DFT results

1. amorphous multicomponent oxide with In, Ga and Zn cations in a mole ratio of 5:1:6, In atom (bonded to 6 O; 2.69 Å from the defect) at interstitial H (charge -1; as a hydroxyl; nearest metals Zn at 2.6 Å, In at 2.7 Å, Ga at 2.8 Å, In at 2.9 Å and In at 2.9 Å): r²SCAN (remark: not checked against measurements; a learned potential made the glass; it may ionize in a larger cell; metals trap two of the electrons, and in HSE06 such forms are almost never as stable as charge +1; without the cell's charged background, about 0.2 eV higher per unit of positive charge; with the core hole its sign may differ) In 1s BE shift (initial state only) vs. mean In BE of the defect-free film -0.04 eV, defect-induced initial-state shift in the In 1s binding energy of the same atom 0.10 eV
2. amorphous multicomponent oxide with In, Ga and Zn cations in a mole ratio of 3:2:1, In atom (with a share of the trapped electrons; neighbours O at 2.11, 2.13, 2.14, 2.16 and 2.46 Å; nearest metal In at 2.96 Å; 2.21 Å from the defect) at an O vacancy with one H 2.0 Å away (charge -1; as H on metal; the missing O was bonded to 3 In and 1 Ga; the metals nearest to the vacant site are Ga at 1.8 Å, In at 1.8 Å, In at 2.2 Å, In at 2.4 Å and Ga at 3.8 Å): r²SCAN (remark: not checked against measurements; a learned potential made the glass; it may ionize in a larger cell; metals trap two of the electrons, and in HSE06 such forms are almost never as stable as charge +1; without the cell's charged background, about 0.2 eV higher per unit of positive charge; with the core hole its sign may differ) In 1s BE shift (initial state only) vs. mean In BE of the defect-free film 0.14 eV, defect-induced initial-state shift in the In 1s binding energy of the same atom 0.25 eV